Calculated properties

Crystal	Case	Theory	Remark	¹⁷O quadrupolar coupling constant C_Q [MHz]
amorphous InGaZnO4	O atom (bonded to 1 In, 2 Ga and 1 Zn; 2.85 Å from the defect) at interstitial H (charge -1; as H on metal; nearest metals Zn at 1.6 Å, Zn at 1.7 Å, Ga at 2.5 Å, Ga at 2.8 Å and In at 3.5 Å)	HSE06 on r2SCAN geometries	such values missed their lab check; a learned potential made the glass; usually not the lowest form at this charge; includes a lasting rearrangement of the glass	-3.13